Calculated properties

Ca-doped Sr5Ti4O13 (Ruddlesden-Popper phase, 1 Sr replaced per 2 formula units) (fully relaxed, space group P1) was studied in LDA (remark: not checked against measurements), where its calculated band gap equals 1.88 eV.
The etch step (*Si)SiCl3 → *SiCl + SiCl2(g) (SiCl2 leaving; once the site has reacted with 2 HCl) on Si0.5Ge0.5(100)(2×1) with two Cl per dimer (one on each atom) (at the Si that loses its 2.04 Å and 2.38 Å bonds, starting from Cl at 2.04, 2.04, 2.04 Å and Si at 2.38 Å, 1.22 nm² surface cell) was studied in transition-state theory on RPBE//r2SCAN+rVV10 (remark: r2SCAN+rVV10 missed its lab check on barriers; includes the strain of a crowded layer; one random arrangement of the alloy), where its log10 of the rate constant of crossing the barrier in s⁻¹ (25 °C) equals -9.7, its log10 of the rate constant of crossing the barrier in s⁻¹ (250 °C) equals 0.2 and its log10 of the rate constant of crossing the barrier in s⁻¹ (600 °C) equals 5.4.
An ordered monolayer of the phosphonic acid C4H11O3P (R-PO(OH)2 → RPO3H* + ½ H2, R = butyl) on uncoated ZrN(100) substrate (molecular coverage 3.82 nm⁻², 2 per periodic cell) was studied in r2SCAN+rVV10 on rev-vdW-DF2 geometries (remark: this kind of calculation missed its lab check; such changes were mostly too negative), where its change in work function on coating equals 0.32 eV.
The reaction O-H* + Si2Cl6 → O-Si(SiCl3)Cl2* + HCl (first ligand exchange; SiCl3 = trichlorosilyl) on OH/H-terminated Si(100)-(2×1) (one of each per dimer, all OH on the same side of the dimer row) (simulation box cross-sectional area: 1.18 nm2) was studied in transition-state theory on r2SCAN+rVV10 (remark: this method missed its lab check on barriers; a higher saddle may lie on the way; a lower path may exist), where its log10 of the rate of crossing the barrier in s⁻¹ (from the gas at 1 Torr, per free site, 100 °C) equals 0.1, its log10 of the rate of crossing the barrier in s⁻¹ (from the gas at 1 Torr, per free site, 200 °C) equals -0.1, its log10 of the rate of crossing the barrier in s⁻¹ (from the gas at 1 Torr, per free site, 300 °C) equals -0.3, its log10 of the rate of crossing the barrier in s⁻¹ (from the gas at 1 Torr, per free site, 400 °C) equals -0.3, its log10 of the rate constant of crossing the barrier in s⁻¹ (from the adsorbed state, 100 °C) equals 5.3 and its log10 of the rate constant of crossing the barrier in s⁻¹ (from the adsorbed state, 200 °C) equals 6.7.
a missing Si atom close to the Si2N2O/Si(001) heterointerface (0.9 Å into the Si from interface 2, at a site bonded to 1 N + 1 O + 2 Si) was studied in r2SCAN (remark: one site in one model; the carrier is trapped on other atoms nearby; a broken-symmetry spin state; the same calculation in HSE06 missed its lab check), where its effective correlation energy U (charge 0) equals 0.70 eV.
An N atom (in C8H24N4Ta; bonded to 2 C and Ta, and to Si of the surface) of reacted Ta(NMe2)5 (split into C8H24N4Ta (on Ni and Si) and C2H6N (on Ni and Si)) on bare NiSi(010), in the setting Pnma, whose b is the shortest axis (coverage 0.44 per nm²) was studied in r2SCAN ΔSCF on r2SCAN+rVV10 geometries (remark: its lab check passed, but had no case like this; the thin slab distorts; the surface is metastable, as it has a lower form; other products may be lower), where its core-level N 1s binding energy (from the Fermi level, calibrated to one measured line) equals 399.72 eV.
Within r2SCAN, Ti substituting for Si at the coincidence interface of tetragonal MoSi2(110) with Ti-terminated TiN(111) (A = 0.71 nm² per solute, coincidence lattice of 4:9 surface meshes, azimuthal rotation 0.1°, TiN strained by 0.9% and 0.6%) (remark: not checked against measurements; an idealized interface, with no sites tried inside the TiN; the conductor would break within itself first) is found to have a free-surface segregation energy from a substitutional site in bulk MoSi2 (negative if bound) (solute on the TiN fracture surface) of 0.79 eV.
Within LAK on r2SCAN geometries, a Ga atom (bonded to 4 O; 3.91 Å from the defect) at an O vacancy (charge 0; the missing O was bonded to 3 Ga; nearest metals Ga at 1.9 Å, Ga at 2.2 Å, Ga at 2.4 Å, Ga at 2.6 Å and Ga at 3.9 Å) in amorphous In-Ga mixed oxide with a molar In-to-Ga ratio of 1:5 (remark: such values missed their lab check; a learned potential made the glass) is found to have a quadrupole coupling C_Q of ⁷¹Ga of 23.0 MHz.
An In atom (bonded to 6 O; 3.44 Å from the defect) at an O vacancy with one H 6.8 Å away (charge +1; as H on metal; the missing O was bonded to 2 In, 1 Ga and 1 Zn; the metals nearest to the vacant site are Zn at 1.9 Å, In at 1.9 Å, Ga at 2.3 Å, In at 2.5 Å and In at 3.4 Å) in amorphous indium gallium zinc oxide with an atomic ratio of In:Ga:Zn = 3:2:1 was studied in LAK on r2SCAN geometries (remark: such values missed their lab check, which had only other elements; a learned potential made the glass; includes a lasting rearrangement of the glass), where its quadrupole coupling C_Q of ¹¹⁵In equals 187 MHz.
Within transition-state theory with Eckart tunneling on ωB97M-V//ωB97X-D3(BJ), the gas-phase ligand exchange W((CH3)3CN)2(N(CH3)2)2 + SiH2Cl2 → W((CH3)3CN)2(N(CH3)2)Cl + SiH2ClN(CH3)2 (remark: not checked against measurements; overstated, as the saddle lies below the reactants) is found to have a log10 of the reaction probability per collision (100 °C, high-pressure limit) of -8.9, a log10 of the reaction probability per collision (200 °C, high-pressure limit) of -8.7, a log10 of the reaction probability per collision (300 °C, high-pressure limit) of -8.5 and a log10 of the reaction probability per collision (400 °C, high-pressure limit) of -8.4.
Within CCSD(T)//ωB97X-D3(BJ), the gas-phase dissociative electron attachment e⁻ + P(SMe)3 → P(SMe)2⁻ + SMe (remark: not checked against measurements) is found to have a thermochemical threshold energy at 0 K of 0.88 eV.
Within HSE06-D3(BJ)//r2SCAN+rVV10, the reaction SbH3(g) → SbH2* + H* (dissociative adsorption; SbH2 goes to the Al atom and H to the As atom) at two bonded surface atoms (bare Al and bare As) on clean AlAs(110) surface (simulation box cross-sectional area: 1.36 nm2) (remark: r2SCAN+rVV10 missed its lab check on barriers) is found to have an activation barrier (from the adsorbed state) of 0.98 eV, a transition-state energy (relative to the separated reactants) of -0.04 eV and a reverse barrier of 0.58 eV.
A Ga atom (bonded to 4 O at 1.83 to 1.88 Å) (the 2nd highest in coupling of 3 such) in amorphous Ga-Zn mixed oxide with a molar Ga-to-Zn ratio of 1:1 (defect-free, melt-quenched sample 6) was studied in HSE06 on r2SCAN geometries (remark: such values missed their lab check; a learned potential made the glass), where its quadrupole coupling C_Q of ⁷¹Ga equals -11.4 MHz.
An O atom (of a hydroxyl; neighbours Zn at 1.96 Å (which has 4 O), In at 2.12 Å (6 O); H at 0.990 Å; 0.99 Å from the defect) at interstitial H (charge -1; as a hydroxyl; nearest metals In at 2.5 Å, Zn at 2.5 Å, In at 2.6 Å, In at 2.7 Å and In at 3.0 Å) in amorphous In-Zn mixed oxide with a molar In-to-Zn ratio of 2:1 was studied in LAK on r2SCAN geometries (remark: such values missed their lab check; a learned potential made the glass; it may ionize in a larger cell; metals trap two of the electrons, and in HSE06 such forms are almost never as stable as charge +1; the sign means little, as η is near 1), where its quadrupole coupling C_Q of ¹⁷O equals -4.37 MHz and its field-gradient asymmetry η equals 0.86.
The band of the Hf-O stretch of OH bonded to Hf (the highest in wavenumber of 3 such; one mode per cell) at the reacting site after the step O-Hf(C5H5)(OH)2* + H2O → O-Hf(OH)3* + CpH (earlier: HfCp(NMe2)3 binds at O-H and loses NMe2 as HNMe2, then H2O replaces the grafted group's NMe2 with OH, releasing HNMe2 (twice)) on α-cristobalite SiO2(101) with a single-silanol density of 4.9 nm⁻² (computational cell 1.6 nm² in area) was studied in rev-vdW-DF2 (remark: such values missed their lab check in r2SCAN+rVV10; the product may have lower forms; less sure, as it couples to atoms that were held), where its harmonic wavenumber equals 689 cm-1.
O on As's site next to Si on Ga's site in zinc-blende GaAs [F-43m] (charge +1, spin 1/2, about C1 symmetry, nucleus: As with 4 Ga at 2.44 to 2.46 Å, 2.46 Å from the atom with the most spin) was studied in PBEsol on HSE06 geometries (remark: this charge is never the stable one), where its quadrupole coupling eQVzz/h of ⁷⁵As equals -19.4 MHz and its net spin on the atom (in its Voronoi cell) equals 0.049 electrons.